Computed values

Task: estimate the DD-PBE0 on HSE06 geometries result for the Zn_Si–Cu_i complex in Si-I (charge +1, spin 1, about C3v symmetry, nucleus: Si with 4 Si at 2.35 Å, 3.83 Å from the atom with the most spin, mean of 3 alike) (remark: the ground state is unsure; probably depends on the cell's size; the isotropic part lacks core polarization).
Answer: A_iso(²⁹Si) -4.43 MHz and silicon-29 dipolar hyperfine coupling constant (A∥ − A_iso)/2 -2.26 MHz

Task: estimate the HSE06 on r2SCAN geometries result for an In atom (neighbours O at 2.06, 2.12, 2.16, 2.18 and 2.29 Å; nearest metal In at 3.07 Å; 2.04 Å from the defect) with the most spin in its sphere at an O vacancy (charge +1; the missing O was bonded to 3 In and 1 Zn; nearest metals In at 2.0 Å, Zn at 2.1 Å, In at 2.3 Å, In at 2.3 Å and In at 3.7 Å) in In-Ga-Zn oxide (amorphous, 2:1:1 metal atomic ratio) (remark: not checked against measurements; a learned potential made the glass; it may ionize in a larger cell; this method's Ga and In couplings were 30 to 70% too small in two measured radicals; the isotropic part lacks core polarization; this form is never the stable one in HSE06).
Answer: isotropic hyperfine parameter a for In-115 1455 MHz, smallest-magnitude eigenvalue of the In-115 hyperfine matrix 1414 MHz, ¹¹⁵In HFCC (intermediate-magnitude principal component) 1416 MHz and largest-magnitude eigenvalue of the In-115 hyperfine matrix 1535 MHz

Task: estimate the transition-state theory on HSE06-D3(BJ)//r2SCAN+rVV10 result for the reaction O-H* + MoO2Cl2 → O-MoO2Cl* + HCl at a full inhibitor layer of 3-hexyne (bound by hexyne + H* → C6H11*; 2.7 per nm²), less one molecule per cell, on amorphous TiO2 with 4.1 OH/nm² (10 Pa gas pressure, 1.46 nm² cell) (remark: not checked against measurements; one patch of a glass that a learned potential made; the separated products may be too high; with estimated vibrations).
Answer: E_A (Arrhenius) for volatile product desorption at 400 °C 0.38 eV and decadic logarithm of the rate constant for release of the gaseous product from the surface in s⁻¹ at 400 °C 12.2

Task: estimate the DFT-LDA result for the tetragonal (P42/nmc) phase of HfO2 doped with Ca on 6.25% of cation sites, with 3.12% of the O sites vacant for charge compensation (on a (111) polar-phase template at 0% epitaxial strain, in its own energetically favored orientation, one Hf30Ca2O62 quasirandom configuration) (remark: not checked against measurements; the tetragonal cell is distorted, and is tetragonal only on average).
Answer: shortest pseudocubic lattice parameter 5.046 Å, intermediate pseudocubic lattice constant 5.066 Å and longest cell edge in the pseudocubic setting 5.095 Å

Q: What does r2SCAN+rVV10 with PBEsol's Born charges and ε∞ give for perovskite SrZrO3 ((111) film at +2% biaxial strain, space group P21/c, pseudocubic axes a ≤ b ≤ c, single domain at 0 K and fixed strain) (remark: not checked against measurements)?
A: The large-signal out-of-plane permittivity over ±1 MV/cm is 35.0, the out-of-plane polarization change ΔP_⊥ under an applied field of 1 MV/cm is 3.01 μC cm⁻² and the volumetric energy storage density (ESD) at 1 MV/cm applied across the film thickness is 1.50 J/cm³.

Task: estimate the PBEsol ΔSCF on r2SCAN+rVV10 geometries result for a C atom (in C8H23HfN4; bonded to 2 H, N and C; one of 2 alike) of the adsorbed product of the step O-Hf(NEtMe)3* + Me2NNH2 → O-Hf(NEtMe)2(NHNMe2)* + HNEtMe (earlier: Hf(NEtMe)4 binds at O-H and loses NEtMe as HNEtMe) on OH-terminated α-cristobalite SiO2(101) bearing 4.9 single Si–OH groups per square nanometer (coverage 0.61 × 10¹⁴ cm⁻²) (remark: not checked against measurements; the product may have lower forms).
Answer: C 1s chemical shift referenced to the carbon atom bonded to 2 H, N and C in the free tetrakis(ethylmethylamido)hafnium molecule -0.33 eV

Task: estimate the r2SCAN meta-GGA result for Si dangling bond back-bonded to two Si and one O near the HfO2/Si(001) interface (0.4 Å into the Si from interface 1, the upper (001) face of Si against HfO2, total charge 0, reaction: Si• + HF → Si-F + H) (remark: one path at one site in one model; the released atom ends up bonded, not free; an end point may not be fully relaxed; more than one step, with one saddle converged; the reactants have a lower arrangement; only H's modes are counted; not checked against measurements).
Answer: ZPE(TS) − ZPE(initial state), H isotope -0.029 eV, ZPE(TS) − ZPE(initial state), D isotope -0.020 eV, zero-point shift of the backward barrier, protium 0.074 eV, zero-point correction to the reverse barrier with deuterium 0.052 eV, ΔE_ZPE (reaction, H) -0.102 eV and reaction-energy shift from zero-point motion for ²H -0.072 eV

Q: What does optB88-vdW//PBE0-D3(BJ) give for the gas-phase reaction Al(CH3CH(CH2)CH3)2(CH3) → Al(CH3CH(CH2)CH3)(CH3) + CH3CH(CH2)CH3 (remark: not checked against measurements)?
A: The enthalpy of reaction at 298 K is 307.2 kJ/mol.

Task: estimate the DD-RSH-CAM result for the Si_Pb defect in macedonite (PbTiO3) (remark: a lower state may be missing).
Answer: transition level ε(+/2+) measured from the VBM 2.89 eV, transition level ε(+/2+) measured down from the CBM 0.99 eV, transition level ε(0/+) measured from the VBM 3.21 eV and transition level ε(0/+) measured down from the CBM 0.67 eV

Q: What does r2SCAN with HSE06 band edges give for the Mo_i defect in zinc-blende GaP (under the most favourable growth conditions for the dopant, Δμ_Mo = -0.47 eV relative to the elemental phase) (remark: a lower state may be missing; an unsure finite-size correction; not checked against measurements)?
A: The ΔE_f(q = +4) with the Fermi energy at the VBM is 3.68 eV and the ΔE_f(q = +3) with the Fermi energy at the VBM is 3.21 eV.

Task: estimate the ωB97M-V/SMD//B3LYP-D4 result for the cleavage of the Si–O bond by HF in water for the Si(OH)3-OSiH3 cluster model of SiO2 (6 extra explicit H2O, [etchant] = 1 M, associative pathway) (remark: this method missed its lab check).
Answer: ΔG(separated reactants → reactant complex) at 25 °C 19.5 kJ/mol, ΔG of TS1 for Si-F bond formation at 25 °C with respect to the separate reactants 56.1 kJ/mol, G_rel of the 1st intermediate (adduct, T = 25 °C, referenced to separated reactants) 38.6 kJ/mol, TS2 free energy referenced to the free reactants (H-transfer step, T = 25 °C) 39.1 kJ/mol, ΔG of the second intermediate vs. separated reactants (adduct, 25 °C) 38.8 kJ/mol and free energy of the product complex with respect to the isolated reactants at 25 °C 10.7 kJ/mol

Task: estimate the ωB97X-D3(BJ) result for gaseous BH2(SMe)⁺ (doublet, cation of: (methanethiolato)borane).
Answer: zero-point energy E_ZP 1.569 eV, lowest vibrational frequency in the harmonic approximation 36 cm^-1 and highest normal-mode frequency (harmonic) 3202 cm^-1

Q: What does HSE06 hybrid DFT give for the Al_Zn–V_Zn complex in wurtzite ZnO in P6_3mc (charge +1, spin 1, about Cs symmetry, nucleus: O with 4 Zn at 1.95 to 1.98 Å, 3.03 Å from the atom with the most spin, mean of 2 alike)?
A: The atomic p spin population ρ_p (PAW sphere) is 0.027 electrons.

Q: What does rev-vdW-DF2 give for oxygen atom transfer from adsorbed WO((CH3)3CN) to the W(110) surface leaving adsorbed W((CH3)3CN) (remark: this method missed its lab check; the saddle has no imaginary mode on a rigid slab; the barrier may be too low, as DFT didn't follow the whole path)?
A: The energy barrier for the surface reaction from the adsorbed initial state is 1.00 eV.

Q: What does DD-r2SCAN give for the Cd_Ga–Si_Ga complex in wurtzite GaN in P6_3mc (net magnetization 1 μB (q = +1), 0 μB (q = 0))?
A: The ΔQ (+1/0) is 1.57 amu^½ Å and the largest single-atom relaxation between charge states +1 and 0 is 0.09 Å.

Q: What does harmonic transition-state theory on optB88-vdW//rev-vdW-DF2 give for the reaction CH3N(C)CH2* → CH3NC* + CH2* on Mo(110) (remark: the same calculation in rev-vdW-DF2 missed its lab check on barriers)?
A: The log10 of the forward rate constant in s⁻¹ at 200 °C is 8.1, the log10 of the forward rate constant in s⁻¹ at 300 °C is 9.1, the log10 of the forward rate constant in s⁻¹ at 400 °C is 9.8 and the log10(k_rev/s⁻¹) at 300 °C, per site at unit coverages is -1.5.

Task: estimate the optB88-vdW//rev-vdW-DF2 result for the reaction CH2CNC* → CH2C* + CN* on Ni(111) (remark: not checked against measurements).
Answer: energy of reaction with all species adsorbed separately -0.61 eV

Task: estimate the HSE06 on r2SCAN geometries result for an O atom (bonded to 1 In and 3 Zn; 3.82 Å from the defect) at interstitial H (charge +1; as a hydroxyl; nearest metals Zn at 2.5 Å, Zn at 2.6 Å, In at 2.6 Å, In at 2.6 Å and Zn at 2.8 Å) in amorphous In-Zn oxide (In:Zn = 1:2) (remark: such values missed their lab check; a learned potential made the glass).
Answer: ¹⁷O NMR quadrupolar coupling parameter C_Q 2.09 MHz

Task: estimate the HSE06 on r2SCAN+rVV10 geometries result for wurtzite Ga0.75Sc0.25N with La on 4.17% of the cation sites (stress-free, one quasi-random Ga34Sc12La2N48 cell, uniform polarization reversal through the layered hexagonal structure) (remark: not checked against measurements).
Answer: switching barrier E_b 273.3 meV per formula unit

Task: estimate the PBE0-D3(BJ)//ωB97X-D3(BJ) result for the gas-phase dissociative electron attachment e⁻ + In(OEt) → In + OEt⁻ (remark: not checked against measurements).
Answer: thermochemical onset at 0 K 1.75 eV

Q: What does DFT (PBEsol) give for the band of the skeletal bend at OH bonded to two Hf (mixed with the antisymmetric Hf-O stretch of OH bonded to two Hf; bend of OH bonded to two Hf; one mode per cell) at the reacting site before the step O-H* + HfCl4 → O-HfCl3* + HCl on (001) facet of monoclinic HfO2 hydroxylated to 7.6 bridging OH sites per nm² (1.1 nm² supercell) (remark: such values missed their lab check in r2SCAN+rVV10; less sure, as it couples to atoms that were held)?
A: The harmonic frequency ω is 507 cm^-1.

Task: estimate the r2SCAN meta-GGA result for O_i in a-In-Ga-O (In:Ga = 1:5) (charge 0, as a peroxide ion, with O bonded to Ga at 1.88 Å, In at 2.13 Å, and O bonded to Ga at 1.86 Å) (remark: a learned potential made the glass).
Answer: oxygen–oxygen bond length 1.467 Å, ω_max of the defect (harmonic, host fixed) 936 cm^-1 and mean Bader charge on those oxygen atoms -0.70 e

Task: estimate the RPBE//r2SCAN+rVV10 result for the reaction Al(Me2amd)* + 2 F* → Al vacancy + AlF2(Me2amd)(g) (Me2amd = N,N'-dimethylacetamidinate) at a top Al atom (originally bonded to 3 F and 3 O) on α-Al2O3(0001) slab with a fluorinated surface holding 10.2 F per nm² (surface: rebuilt, cell area: 1.37 nm²) (remark: not checked against measurements; the starting site has a lower form; the surface has many rebuilt forms, and lower ones may exist).
Answer: energy cost of releasing the etch product from the surface into the gas phase 2.71 eV

Task: estimate the PBE0-D3(BJ)//ωB97X-D3(BJ) result for the F-loss channel forming CFI⁻ in DEA to gaseous CF2I (remark: not checked against measurements).
Answer: thermochemical onset at 0 K 2.62 eV